Relaxed structures from a DFT study of Ga on Al's site next to La on Al's site in Al2O3 (R-3c)

They can include metastable forms, forms that only their symmetry keeps from distorting, and reference structures, such as a clean host or a free molecule. Many lattices were held, and may come from another functional. Learned potentials proposed many of the starting structures, and made any amorphous part.

A supercell with the defect (74 Al, 1 Ga, 1 La and 114 O atoms, charge -1, net moment 1 μB), relaxed in HSE06:
190
Lattice="4.7596 10.9917 -4.3321 7.1393 -9.6178 -4.3321 -11.8989 -1.374 -4.3321" pbc="T T T"
Al 0.002 -0.005 -11.078
Al -0.003 -2.756 -10.6
Al -2.372 1.35 -10.594
Al 2.383 1.37 -10.579
O -0.904 -4.161 -9.792
O -3.073 -2.908 -9.799
O 1.651 -2.845 -9.755
O -0.691 -1.263 -9.774
O 4.039 -1.249 -9.755
O -3.221 -0.067 -9.82
O 6.221 0.005 -9.762
O -0.706 1.277 -9.773
O 4.04 1.265 -9.75
O -3.09 2.885 -9.777
O -3.114 5.389 -9.758
O -3.117 -5.401 -9.743
O 1.469 0.004 -9.75
O 1.658 2.84 -9.733
O -0.921 4.114 -9.738
Al -4.745 2.817 -8.951
Al -4.764 -5.519 -8.899
Al 0.006 -5.49 -8.903
Al -2.302 -1.447 -8.898
Al 2.391 -1.364 -8.905
Al 7.139 -1.367 -8.9
Al 0.008 2.748 -8.902
Al 4.766 2.744 -8.896
Al -2.412 6.866 -8.902
Al -4.772 -8.261 -8.422
Al -2.372 -4.136 -8.425
Al 2.394 -4.118 -8.421
Al 0.002 0.008 -8.434
Al 4.775 0.007 -8.414
Al 9.507 0.003 -8.429
Al -2.384 4.141 -8.415
Al 2.388 4.098 -8.42
Al -4.77 8.264 -8.424
La -4.713 -0.027 -7.841
O -1.471 -2.727 -7.691
O -1.674 -0.036 -7.669
O -3.838 -9.626 -7.584
O -6.413 -8.364 -7.59
O -1.664 -8.355 -7.563
O -4.037 -6.812 -7.568
O 0.732 -6.776 -7.599
O -6.229 -5.519 -7.588
O -1.451 -5.517 -7.581
O 3.307 -5.477 -7.556
O -4.034 -4.36 -7.575
O 0.762 -4.267 -7.579
O 5.498 -4.226 -7.575
O -6.42 -2.625 -7.59
O 3.119 -2.633 -7.593
O 7.871 -2.639 -7.589
O -3.665 -1.866 -7.645
O 0.956 -1.366 -7.598
O 5.678 -1.394 -7.608
O 10.442 -1.371 -7.602
O -6.848 -0.098 -7.561
O 3.125 -0.109 -7.584
O 7.859 -0.118 -7.593
O 0.74 1.488 -7.58
O 5.496 1.495 -7.582
O 10.271 1.484 -7.618
O -3.803 1.905 -7.571
O -6.207 2.747 -7.59
O 3.307 2.744 -7.58
O 8.069 2.733 -7.585
O -1.388 2.811 -7.571
O 0.757 4.019 -7.565
O 5.476 4.026 -7.601
O -4.052 4.176 -7.613
O -6.419 5.622 -7.591
O -1.653 5.624 -7.571
O 3.11 5.593 -7.577
O -3.832 6.918 -7.578
O -6.41 8.132 -7.593
O -1.643 8.151 -7.6
O -4.035 9.734 -7.569
O 0.916 6.839 -7.526
Al 0.058 -2.766 -6.758
Al -7.144 -6.884 -6.742
Al -2.384 -6.881 -6.73
Al 2.374 -6.857 -6.728
Al -4.773 -2.914 -6.713
Al 4.762 -2.747 -6.741
Al 9.525 -2.748 -6.748
Al -7.239 1.446 -6.707
Al 2.39 1.369 -6.738
Al -2.27 1.452 -6.721
Al -0.004 5.488 -6.719
Al 4.759 5.499 -6.743
Al -4.768 5.57 -6.74
Al -2.382 9.623 -6.735
Al 7.146 1.366 -6.647
Al -4.76 -5.553 -6.252
Al -0.002 -5.505 -6.258
Al -7.242 -1.373 -6.262
Al 2.373 -1.381 -6.262
Al 7.143 -1.377 -6.258
Al -9.566 2.757 -6.254
Al 0.038 2.777 -6.255
Al 4.774 2.757 -6.26
Al -4.699 2.858 -6.254
Al -2.37 6.885 -6.253
Al 7.142 6.873 -6.268
Al 2.382 -9.608 -6.248
Al 4.76 -5.504 -6.246
Al 2.369 6.87 -6.246
Ga -2.346 -1.466 -6.031
O -5.481 -1.433 -5.526
O 6.328 0.064 -5.484
O -3.266 0.37 -5.482
O -5.695 1.38 -5.502
O 6.418 2.726 -5.472
O 4.03 -9.731 -5.434
O 1.647 -8.136 -5.413
O 6.402 -8.14 -5.426
O -0.916 -6.882 -5.417
O 3.835 -6.876 -5.41
O -3.107 -5.664 -5.401
O 1.65 -5.627 -5.417
O 6.406 -5.618 -5.408
O -5.562 -4.061 -5.426
O -0.722 -4.029 -5.409
O 4.048 -4.023 -5.41
O -3.434 -3.001 -5.354
O 1.526 -2.803 -5.434
O 6.221 -2.758 -5.412
O -8.086 -2.747 -5.408
O -10.267 -1.485 -5.397
O -0.473 -1.515 -5.405
O 4.016 -1.512 -5.427
O -7.915 0.121 -5.359
O 1.663 0.124 -5.423
O -10.459 1.368 -5.411
O -0.907 1.393 -5.418
O 3.814 1.381 -5.436
O -7.897 2.646 -5.409
O 1.654 2.645 -5.406
O -3.073 2.761 -5.367
O 4.028 4.238 -5.412
O -5.485 4.262 -5.411
O -0.709 4.254 -5.403
O -3.297 5.538 -5.398
O 1.465 5.498 -5.395
O 6.203 5.524 -5.43
O -0.728 6.766 -5.412
O 4.024 6.762 -5.422
O 6.405 8.35 -5.415
O 1.644 8.363 -5.428
O 3.826 9.616 -5.434
Al 4.754 -8.253 -4.57
Al 2.399 -4.152 -4.578
Al -9.551 0.001 -4.551
Al 0.022 0.011 -4.566
Al 4.701 -0.021 -4.62
Al 2.378 4.127 -4.565
Al 4.749 8.25 -4.58
Al -2.366 -4.192 -4.546
Al -4.793 0.028 -4.549
Al -2.356 4.183 -4.546
Al 2.379 -6.894 -4.081
Al -4.751 -2.799 -4.068
Al 0.027 -2.759 -4.099
Al 4.759 -2.759 -4.094
Al -7.175 1.371 -4.083
Al -2.415 1.43 -4.101
Al 2.377 1.368 -4.085
Al 0.011 5.508 -4.084
Al 4.758 5.502 -4.095
O 3.103 -5.398 -3.255
O 0.927 -4.126 -3.253
O -1.654 -2.87 -3.268
O -4.039 -1.259 -3.289
O 3.192 -0.082 -3.269
O -6.223 0.007 -3.265
O -1.482 0.009 -3.294
O 0.718 1.26 -3.25
O 3.106 5.383 -3.255
O 3.111 -2.879 -3.242
O 0.709 -1.274 -3.213
O -4.052 1.279 -3.23
O -1.648 2.871 -3.231
O 3.04 2.89 -3.235
O 0.899 4.131 -3.236
Al -2.38 -1.374 -2.436
Al 2.339 -1.41 -2.402
Al -0.009 2.744 -2.402
Al -0.007 -0.004 -1.926
